Simulation summary

tetragonal Y2PCl3 (#123) by DFT-PBE (remark: doubtful: it includes the strain energy of another functional's geometry) → formation energy per atom -1.78 eV per atom